formula	method	remark	result
amorphous Ge<sub>50</sub>Se<sub>31</sub>Te<sub>19</sub>	DFT-r2SCAN	a learned potential made the glass	ε(0) 27.2
amorphous 85.7ZnO-14.3Ga<sub>2</sub>O<sub>3</sub> (mol%)	DFT-r2SCAN	a learned potential made the glass	ε(0) 12.6
amorphous La50Al28Si22 oxide	DFT-r2SCAN	a learned potential made the glass	theoretical energy gap including band tails 4.35 eV
amorphous 90.5In<sub>2</sub>O<sub>3</sub>·9.5SnO<sub>2</sub>	r2SCAN with HSE06's shift	a learned potential made the glass	index of refraction at 633 nm 2.162
amorphous 39.7Ta<sub>2</sub>O<sub>5</sub>-29BaO-13Ga<sub>2</sub>O<sub>3</sub>-18.3GeO<sub>2</sub> (mol%)	r2SCAN with HSE06's shift	a learned potential made the glass	theoretical E<sub>g</sub> (Tauc) 4.91 eV; index of refraction at 633 nm 1.936
amorphous 83SnO<sub>2</sub>-9.9In<sub>2</sub>O<sub>3</sub>-7Al<sub>2</sub>O<sub>3</sub> (mol%)	r2SCAN+rVV10	a learned potential made the glass	density 6.363 g/cm^3; elastic modulus (E) 126 GPa; cation coordination number (mean) 5.72; average bond length 2.060 angstrom; per-atom formation energy -1.89 eV per atom
amorphous Al<sub>0.57</sub>Hf<sub>0.22</sub>La<sub>0.21</sub>O<sub>1.112</sub>N<sub>0.332</sub>	r2SCAN+rVV10	a learned potential made the glass	density 5.599 g/cm^3; elastic modulus (E) 132 GPa; cation coordination number (mean) 5.17; average bond length 2.103 angstrom; per-atom formation energy -2.97 eV per atom
amorphous As<sub>27</sub>Ge<sub>14</sub>Te<sub>59</sub>	DFT-HSE06	a learned potential made the glass	theoretical bandgap without tail states 1.32 eV
amorphous Si53Al47 oxynitride with 49% N	r2SCAN with HSE06's shift	a learned potential made the glass	theoretical E<sub>g</sub> (Tauc) 5.08 eV; index of refraction at 633 nm 1.814
amorphous Si<sub>0.95</sub>Mg<sub>0.05</sub>O<sub>0.876</sub>N<sub>0.716</sub>	DFT-r2SCAN	a learned potential made the glass	ε(0) 6.28
amorphous Al70Mg24Y6 oxide	r2SCAN+rVV10	a learned potential made the glass	density 3.237 g/cm^3; elastic modulus (E) 145 GPa; cation coordination number (mean) 4.74; average bond length 1.906 angstrom; per-atom formation energy -3.21 eV per atom
amorphous 83La<sub>2</sub>O<sub>3</sub>-17Al<sub>2</sub>O<sub>3</sub> (mol%)	r2SCAN+rVV10	a learned potential made the glass	density 5.873 g/cm^3; elastic modulus (E) 84.9 GPa; cation coordination number (mean) 6.11; average bond length 2.388 angstrom; per-atom formation energy -3.61 eV per atom